DFT results

Compound & Symmetry & Case & Method & Remark & Defect formation energy [eV] \\
\hline
K2PdH4 & I4/mmm & neutral Pd vacancy, 35-atom cell, from the pure elements & PET-OMat-S (machine-learned potential) & - & 0.47 \\
ordered In₀.₅Al₀.₅P₀.₅As₀.₅ & Pmm2 & point defect As_In⁰, 32-atom cell, from the pure elements & PET-OMat-S (machine-learned potential) & - & 1.58 \\
H2InCrO4 & Pm & neutral Cr-on-In antisite, 32-atom cell, from the pure elements & DFT-PBE & doubtful & -0.78 \\
Ni₄AgCuSn₂ & R3̄m & point defect Ni_Cu⁰, 32-atom cell, from the pure elements & DFT-PBE & doubtful: it includes the strain energy of another functional's geometry & 0.03 \\
TiNb₂Al₉ & C2/m & point defect Cᵢ⁰, 36-atom cell, from the pure elements & DFT-PBEsol & - & 0.81 \\
NbTi₃C₂Si₂ & Pmm2 & point defect V_Ti⁰ (site 1 of 3), 32-atom cell, from the pure elements & DFT (LDA) & doubtful: it includes the strain energy of another functional's geometry & 3.78 \\
beta-Mg₂SiO₄ & - & point defect Liᵢ⁰, 28-atom cell, from the pure elements & DFT-PBEsol & - & 2.57 \\
Sn₆Ge₅Si & P1 & point defect V_Ge⁰ (site 4 of 5), 24-atom cell, from the pure elements & DFT-r2SCAN & - & 2.54 \\
ordered Ge₀.₅Si₂.₅N₄ & I4̄ & point defect Ge_Si⁰ (site 2 of 2), 28-atom cell, from the pure elements & DFT (LDA) & - & 2.32 \\
MgCdZnO₃ & P3m1 & point defect Zn_Mg⁰ (site 1 of 2), 36-atom cell, from the pure elements & MACE-MPA-0+D3(BJ) (machine-learned potential) & - & 2.45 \\
L12 HfRh₃ & - & point defect V_Hf⁰, 32-atom cell, Rh-rich & DFT-PBE & doubtful & 2.65 \\
2H-BaCoO3 & P63/mmc & neutral Co vacancy, 30-atom cell, from the pure elements & DFT-r2SCAN & - & 5.50 \\
ordered Ga₀.₅Al₀.₅P & P3m1 & point defect Pᵢ⁰, 36-atom cell, from the pure elements & rSCAN & doubtful: it includes the strain energy of another functional's geometry & 3.38 \\
ordered Hf₀.₅Zr₀.₅O₂ & Cmmm & point defect V_Zr⁰, 24-atom cell, from the pure elements & MACE-MPA-0 (machine-learned potential) & - & 15.86 \\
WMoSe3Te & P3m1 & neutral Mo vacancy (next to 3 Se and 3 Te), 36-atom cell, from the pure elements & SevenNet-l3i5+D3(BJ) (machine-learned potential) & - & 2.60 \\
Pb3S2Se & P-3m1 & neutral Se vacancy, 36-atom cell, from the pure elements & DFT-PBEsol & doubtful & 2.04 \\